{"compound": "In3AlAs4", "space_group": "P-43m", "system": "Cr on Al's site, an ordered alloy", "method": "r2SCAN+rVV10", "d_min(Cr–As), q = +1 [Å]": 2.42, "displacement of Cr from the lattice site in charge state +1 [Å]": 0.01, "d_min(Cr–As), q = 0 [Å]": 2.46, "displacement of Cr from the lattice site in charge state 0 [Å]": 0.10, "d_min(Cr–As), q = -1 [Å]": 2.49, "displacement of Cr from the lattice site in charge state -1 [Å]": 0.00}